First-principles data

r2SCAN gives Sr2TmTaO6 (P21/c) a 44 component of the elastic stiffness tensor in Voigt notation of 87.8 GPa, a 55 component of the elastic stiffness tensor in Voigt notation of 80.9 GPa, a 66 component of the elastic stiffness tensor in Voigt notation of 95.7 GPa, a 15 component of the elastic stiffness tensor in Voigt notation of -1.2 GPa, a 25 component of the elastic stiffness tensor in Voigt notation of 4.8 GPa and a 35 component of the elastic stiffness tensor in Voigt notation of -5.6 GPa. r2SCAN+rVV10 predicts that Np<sub>2</sub>MgK<sub>2</sub>Se<sub>6</sub> (C2/m, #12) has a K 3p PDOS per atom integrated over occupied states of 6.0, a potassium 3p band centre (filled states only, valence band top at zero) of -13.18 eV, a Np 6d PDOS per atom integrated over occupied states of 2.3, a Np 5f PDOS per atom integrated over occupied states of 3.9, a neptunium 5f band centre (filled states only, valence band top at zero) of -0.58 eV and a Se 4p PDOS per atom integrated over occupied states of 4.7. r2SCAN gives Li3ScNp2Se6 (C2/m) a nearest-neighbour Li–Se distance of 2.74 Å, a nearest-neighbour Sc–Se distance of 2.75 Å and a nearest-neighbour Np–Se distance of 2.92 Å. r2SCAN predicts that In<sub>3</sub>Ag<sub>2</sub>IrY<sub>3</sub> (P-62m, #189) has a cell volume per atom of 22.6 Å3/atom.